Al₂Sc₆O (space group Fm3̄m), S_O, 1 in every 4 substituted
functional: r2SCAN+rVV10
density of states within about 0.4 eV of the Fermi level: 0.945 states/eV per atom

Ta₄LaO₁₂ (space group Im3̄m), Laᵢ×, 34-atom simulation cell
functional: PBEsol
density of states within about 0.4 eV of the Fermi level: 0.135 states/eV per atom

SnZn₄Au₃Ca₂ (space group C222)
functional: PBEsol
density of states within about 0.4 eV of the Fermi level: 0.407 states/eV per atom

AlTi₆As₂ (space group P6̄2m)
functional: HSE06
density of states within about 0.4 eV of the Fermi level: 0.328 states/eV per atom
shear modulus (Hill average): 78.82 GPa
Young's modulus (Hill average): 199.2 GPa
elastic constant C11: 264.3 GPa
elastic constant C12: 96.60 GPa
elastic constant C13: 98.18 GPa

Bi₃La₇N₂ (space group Cmmm)
functional: BEEF-vdW
density of states within about 0.4 eV of the Fermi level: 0.911 states/eV per atom

1T-TaS₂ (space group P3̄m1), Zn_Ta, x_Zn = 25%
functional: HSE06+D3(BJ)
density of states within about 0.4 eV of the Fermi level: 0.230 states/eV per atom

SnZn₈Cu₄ (space group C2/m), Al_Zn (14-fold site), 1 in every 16 substituted
functional: r2SCAN+SOC
density of states within about 0.4 eV of the Fermi level: 0.290 states/eV per atom

AgMoZr₆ (space group C2/m), Pb_Mo, 1 in every 4 substituted
functional: MS1
density of states within about 0.4 eV of the Fermi level: 1.033 states/eV per atom

ZrCoZn (space group P-62m)
functional: HSE06
remark: doubtful: it relaxed to a cell whose proportions differ from the given one's by over 8%
density of states within about 0.4 eV of the Fermi level: 0.535 states/eV per atom

CuAgBa₂ (space group Pmc2₁)
functional: r2SCAN+SOC
density of states within about 0.4 eV of the Fermi level: 0.681 states/eV per atom

NbS (space group P3m1), Mo_Nb, 1 in every 18 substituted
functional: r²SCAN
density of states within about 0.4 eV of the Fermi level: 0.578 states/eV per atom

Al₂CuNiIr₂Zr₂ (space group P4̄m2), Ni_Al×, 32-atom simulation cell
functional: r2SCAN+rVV10
density of states within about 0.4 eV of the Fermi level: 0.635 states/eV per atom

Al₂AgAu₂La (space group P3̄m1), Cᵢ×, 24-atom simulation cell
functional: HSE06
density of states within about 0.4 eV of the Fermi level: 0.337 states/eV per atom

hexagonal MgB₂
functional: HSE06
density of states within about 0.4 eV of the Fermi level: 0.191 states/eV per atom

Zr₃Sc₂CaN₆ (space group P1̄), Hᵢ×, 36-atom simulation cell
functional: vdW-DF3-opt2
density of states within about 0.4 eV of the Fermi level: 0.182 states/eV per atom

Zr₄Hf₃N₇ (space group R3)
functional: PBEsol
density of states within about 0.4 eV of the Fermi level: 0.327 states/eV per atom